Simulation summary

Within MACE-MPA-0 (machine-learned potential), copper stannate (CuSnO3) (C2/m, #12) is found to have a formation energy of -1.3 eV atom⁻¹. N4 V3 Zr1 (Cmmm, #65) was studied in PET-OMat-S (machine-learned potential) (remark: not the ground state), where its formation energy equals -1.2 eV atom⁻¹. K2In2Fe2O7 (P-31m) was studied in PBE+U, where its formation energy equals -1.9 eV atom⁻¹. Within MACE-MPA-0 (machine-learned potential), HfMoN2 (P3m1) is found to have a formation energy of -0.9 eV atom⁻¹. Experimentally, Ta2O5 (phase not stated) has a formation enthalpy of -2090 kJ/mol (298 K). tantala (Ta2O5) (I4/mmm, #139) was studied in PBE (remark: doubtful: it includes the strain energy of another functional's geometry), where its formation energy equals -2.7 eV atom⁻¹. Within LDA, Ga2 Ge2 Te5 (P-3m1, #164) (remark: doubtful: it includes the strain energy of another functional's geometry) is found to have a formation energy of -0.1 eV atom⁻¹. Within PBEsol, As1 Ga3 Sb2 (P3m1, #156) is found to have a formation energy of -0.1 eV atom⁻¹. ordered MgS0.5Se0.5 (Cm, #8) was studied in PBE, where its formation energy equals -1.3 eV atom⁻¹. Ba1 O6 Ru2 Sr1 (Amm2, #38) was studied in SevenNet-0 (machine-learned potential), where its formation energy equals -1.7 eV atom⁻¹. Lu3Sc5Te (P-62m) was studied in PET-OMat-S (machine-learned potential), where its formation energy equals -0.3 eV atom⁻¹. Br3 Cl3 Cr1 Fe1 (R3, #146) was studied in rev-vdW-DF2, where its formation energy equals -1.0 eV atom⁻¹. Within PET-OMAD-S (machine-learned potential), Hf4S7Se (R3m) is found to have a formation energy of -1.6 eV atom⁻¹. Within PBE, ordered NbAs0.5P0.5 (Cm, #8) (remark: doubtful: it includes the strain energy of another functional's geometry) is found to have a formation energy of -0.8 eV atom⁻¹. Cs1 K1 Mg1 Te2 (P-4m2, #115) was studied in PET-OMAD-S (machine-learned potential), where its formation energy equals -0.7 eV atom⁻¹. Within r2SCAN, Mg3SSe2 (I-4m2) is found to have a formation energy of -1.5 eV atom⁻¹. Within LDA, O2 Sn1 Zn1 (I4mm, #107) is found to have a formation energy of -1.5 eV atom⁻¹.